With a collision-limit estimate on PBE0-D3(BJ), we obtain for the gas-phase reaction MgFCl → MgCl + F (remark: not checked against measurements) an upper bound on log10(k∞/s⁻¹) at 200 °C of -44.4, an upper bound on log10(k∞/s⁻¹) at 300 °C of -33.8 and an upper bound on log10(k∞/s⁻¹) at 400 °C of -26.3.
With a collision-limit estimate on ωB97M-V//PBE0-D3(BJ), we obtain for the gas-phase reaction Mn(CF3)(CO)5 → Mn(CF3)(CO)4 + CO (remark: not checked against measurements) an upper bound on log10(k∞/s⁻¹) at 200 °C of 2.3, an upper bound on log10(k∞/s⁻¹) at 300 °C of 4.9 and an upper bound on log10(k∞/s⁻¹) at 400 °C of 6.8.
Calculations on the gas-phase reaction Zn(nPr)Cl → ZnCl + nPr with a collision-limit estimate on ωB97M(2)//PBE0-D3(BJ) (remark: not checked against measurements) yield an upper bound on log10(k∞/s⁻¹) at 200 °C of -14.4, an upper bound on log10(k∞/s⁻¹) at 300 °C of -8.7 and an upper bound on log10(k∞/s⁻¹) at 400 °C of -4.6.
With a collision-limit estimate on PBE0-D3(BJ), we obtain for the gas-phase reaction Fe(CO)4(PMe3) → Fe(CO)4 + PMe3 (remark: not checked against measurements; a ground state's spin is unsure) an upper bound on log10(k∞/s⁻¹) at 200 °C of -1.8, an upper bound on log10(k∞/s⁻¹) at 300 °C of 2.1 and an upper bound on log10(k∞/s⁻¹) at 400 °C of 4.9.
Calculations on the gas-phase reaction Hf(NMe2)(OiPr)3 → Hf(OiPr)3 + NMe2 with a collision-limit estimate on ωB97M(2)//PBE0-D3(BJ) (remark: not checked against measurements) yield an upper bound on log10(k∞/s⁻¹) at 200 °C of -21.5, an upper bound on log10(k∞/s⁻¹) at 300 °C of -14.2 and an upper bound on log10(k∞/s⁻¹) at 400 °C of -9.0.
With a collision-limit estimate on PBE0-D3(BJ), we obtain for the gas-phase reaction Rh(thd)(C2H4)2 → Rh(thd)(C2H4) + C2H4 (thd: 2,2,6,6-tetramethyl-3,5-heptanedionato) (remark: not checked against measurements) an upper bound on log10(k∞/s⁻¹) at 200 °C of -0.1, an upper bound on log10(k∞/s⁻¹) at 300 °C of 3.2 and an upper bound on log10(k∞/s⁻¹) at 400 °C of 5.6.
Calculations on the gas-phase reaction InI3 → InI2 + I with a collision-limit estimate on r2SCAN-D4//PBE0-D3(BJ) (remark: not checked against measurements) yield an upper bound on log10(k∞/s⁻¹) at 200 °C of -8.9, an upper bound on log10(k∞/s⁻¹) at 300 °C of -4.3 and an upper bound on log10(k∞/s⁻¹) at 400 °C of -1.1.
Calculations on the gas-phase reaction ZrCl4(NH2Me) → ZrCl4 + MeNH2 with a collision-limit estimate on PBE0-D3(BJ) (remark: not checked against measurements) yield an upper bound on log10(k∞/s⁻¹) at 200 °C of 6.4, an upper bound on log10(k∞/s⁻¹) at 300 °C of 8.4 and an upper bound on log10(k∞/s⁻¹) at 400 °C of 9.7.
With a collision-limit estimate on ωB97M(2)//PBE0-D3(BJ), we obtain for the gas-phase reaction Mo(OtBu)4 → Mo(OtBu)3 + OtBu (remark: not checked against measurements; a ground state's spin is unsure) an upper bound on log10(k∞/s⁻¹) at 200 °C of -17.6, an upper bound on log10(k∞/s⁻¹) at 300 °C of -10.9 and an upper bound on log10(k∞/s⁻¹) at 400 °C of -6.2.
With a collision-limit estimate on PBE0-D3(BJ), we obtain for the gas-phase reaction SiMe3(iPr) → SiMe3 + iPr (remark: not checked against measurements) an upper bound on log10(k∞/s⁻¹) at 200 °C of -16.8, an upper bound on log10(k∞/s⁻¹) at 300 °C of -10.4 and an upper bound on log10(k∞/s⁻¹) at 400 °C of -6.0.
With a collision-limit estimate on r2SCAN-D4//PBE0-D3(BJ), we obtain for the gas-phase reaction YCl2(SH) → YCl2 + SH (remark: not checked against measurements) an upper bound on log10(k∞/s⁻¹) at 200 °C of -25.8, an upper bound on log10(k∞/s⁻¹) at 300 °C of -18.3 and an upper bound on log10(k∞/s⁻¹) at 400 °C of -13.0.
With a collision-limit estimate on ωB97M(2)//PBE0-D3(BJ), we obtain for the gas-phase reaction Ti(C5Me5)H3 → Ti(C5Me5)H2 + H (remark: not checked against measurements; a structure keeps a stray imaginary mode) an upper bound on log10(k∞/s⁻¹) at 200 °C of -8.7, an upper bound on log10(k∞/s⁻¹) at 300 °C of -3.9 and an upper bound on log10(k∞/s⁻¹) at 400 °C of -0.6.